Formula & System & Theory & Remark & Minimum Zr-Ti distance between adsorbate Zr and surface Ti [angstrom] \\
\hline
CpZr(NMe2)3/Ti(0001) (clean surface) & undissociated, 0.84 molecules/nm² & rev-vdW-DF2 & the program warned about an electronic state; partly dissociated, with a bond stretched by over 18%; at best metastable, as a reacted form is lower in r2SCAN+rVV10 & 2.79 \\